Calculations on a cubic Ca3BiN(100)/orthorhombic Mg2SiO4(010) junction with r²SCAN+rVV10 yield an ideal work of separation (W_sep) of 1.93 J/m^2, a shortest distance across the interface of 2.14 Å and a dipole-induced potential shift at the interface of -1.20 eV.
With r²SCAN+rVV10 with HSE06 band edges, we obtain for an orthorhombic CaZrO3(010)/cubic Si(110) junction a valence band step from Si to CaZrO3 of -3.72 eV and a conduction band step from Si to CaZrO3 of 0.802 eV.
With r²SCAN+rVV10, we obtain for P6/mmm YGa2(10-11) on I-42d MgGeAs2(110) (remark: this method failed a lab check: work of separation) an ideal work of separation (W_sep) of 1.47 J/m^2.
Calculations on a CrB-type NiB(010)/bcc W(110) junction with r²SCAN+rVV10 yield an ideal work of separation (W_sep) of 4.57 J/m^2, a shortest distance across the interface of 2.22 Å and a contact potential of 0.184 eV.
Calculations on the junction between In0.1875Al0.75Ga0.0625As and AlAsP (6.25% P), (001) orientation, at the in-plane lattice constant of GaAs with HSE06 with spin–orbit coupling yield a conduction band step from In0.1875Al0.75Ga0.0625As to AlAs0.9375P0.0625 of -0.102 eV, a valence band step from AlAs0.9375P0.0625 to In0.1875Al0.75Ga0.0625As of 0.248 eV, a calculated band gap of In0.1875Al0.75Ga0.0625As of 1.84 eV and a calculated band gap of AlAs0.9375P0.0625 of 1.99 eV.
Calculations on a rhombohedral MoS2(0001)/cubic GaSb(111)A junction with r²SCAN+rVV10 yield an ideal work of separation (W_sep) of 0.198 J/m^2, a shortest distance across the interface of 3.06 Å and a dipole-induced potential shift at the interface of 0.566 eV.
With r²SCAN+rVV10, we obtain for a rhombohedral NaTmS2(10-14)/cubic KMgF3(100) junction an ideal work of separation (W_sep) of 0.923 J/m^2, a shortest distance across the interface of 2.49 Å and a dipole-induced potential shift at the interface of 0.904 eV.
Calculations on the junction between CdSe and Zn0.5625Mg0.4375S0.4375Te0.5625, (110) orientation, at the in-plane lattice constant of ZnTe with HSE06 with spin–orbit coupling yield a conduction band step from CdSe to Zn0.5625Mg0.4375S0.4375Te0.5625 of 0.893 eV, a valence band step from Zn0.5625Mg0.4375S0.4375Te0.5625 to CdSe of -0.435 eV, a calculated band gap of CdSe of 1.38 eV and a calculated band gap of Zn0.5625Mg0.4375S0.4375Te0.5625 of 1.84 eV.
With r²SCAN+rVV10, we obtain for a rhombohedral RbErS2(10-14)/perovskite SrBiO3(010) junction an ideal work of separation (W_sep) of 1.03 J/m^2, a shortest distance across the interface of 1.68 Å and a dipole-induced potential shift at the interface of -0.509 eV.
With r²SCAN+rVV10, we obtain for InAlTe3 in Cc a density ρ of 5.13 g/cc, a decomposition energy ΔEd (compound minus competing phases) of -1 meV per atom and an E_coh of 3.25 eV per atom.
Calculations on a β-Ta2N(10-10)/rhombohedral Ga2O3(01-12) junction with r²SCAN+rVV10 yield a shortest distance across the interface of 2.03 Å and a dipole-induced potential shift at the interface of 0.208 eV.
With r²SCAN+rVV10 with HSE06 band edges, we obtain for I-4 Cu2ZnGeTe4(001) on Fm-3m PbS(100) a valence band step from PbS to Cu2ZnGeTe4 of 0.215 eV and a conduction band step from PbS to Cu2ZnGeTe4 of 0.161 eV.
Calculations on an orthorhombic Ag2BaSnS4(010)/hexagonal BaAgP(0001) junction with r²SCAN+rVV10 yield an ideal work of separation (W_sep) of 0.720 J/m^2, a shortest distance across the interface of 3.18 Å and a dipole-induced potential shift at the interface of 2.76 eV.
With r²SCAN+rVV10, we obtain for a D0a TaNi3(001)/cubic TiN(100) junction an ideal work of separation (W_sep) of 2.60 J/m^2, a shortest distance across the interface of 1.91 Å and a contact potential of 2.10 eV.
Calculations on the fcc Au(111)/trigonal TiS2(0001) interface with r²SCAN+rVV10 with HSE06 band edges (remark: this method failed a lab check: a barrier's change between two metals on one substrate) yield an n-type Schottky barrier of 0.270 eV and a p-type Schottky barrier of 0.345 eV.
Calculations on a fcc Au(100)/L-Mg2NF(001) junction with r²SCAN+rVV10 (remark: this method failed a lab check: work of separation) yield an ideal work of separation (W_sep) of 1.44 J/m^2.
With r²SCAN+rVV10, we obtain for a triclinic HfZrO4(101) [baddeleyite (-101)]/P-AuBr(001) junction an ideal work of separation (W_sep) of 0.319 J/m^2, a shortest distance across the interface of 2.96 Å and a dipole-induced potential shift at the interface of 0.441 eV.
Calculations on a CsCl-type PrCd(100)/rhombohedral CdCl2(0001) junction with r²SCAN+rVV10 yield a shortest distance across the interface of 2.80 Å and a dipole-induced potential shift at the interface of -1.24 eV.
Calculations on MgNi2O6Sb in R3, rhombohedral with r²SCAN+rVV10 yield a bulk modulus of 186 GPa.
Calculations on a cubic Ge(100)/c-BN(100) junction with r²SCAN+rVV10 yield a shortest distance across the interface of 1.85 Å.
Calculations on a P-AuBr(001)/hexagonal MoTe2(0001) junction with r²SCAN+rVV10 with HSE06 band edges yield a valence band step from MoTe2 to AuBr of -0.686 eV and a conduction band step from MoTe2 to AuBr of 0.609 eV.
Calculations on Fm-3m Au(111) on P63mc PbI2(0001) [4H polytype] with r²SCAN+rVV10 with HSE06 band edges (remark: this method failed a lab check: a barrier's change between two metals on one substrate) yield an n-type Schottky barrier of 0.0708 eV and a p-type Schottky barrier of 2.13 eV.
With r²SCAN+rVV10, we obtain for P42/mnm RuO2(101) on P63/mmc Ru(10-10), fit 2 an ideal work of separation (W_sep) of 3.47 J/m^2, a shortest distance across the interface of 2.09 Å and a contact potential of 0.598 eV.
Calculations on the orthorhombic Cu2SnTe3(121)/orthorhombic ScAlN2(100) [wurtzite (11-20)] interface with r²SCAN+rVV10 with HSE06 band edges (remark: this method failed a lab check: a barrier's change between two metals on one substrate) yield an n-type Schottky barrier of 2.04 eV and a p-type Schottky barrier of 2.17 eV.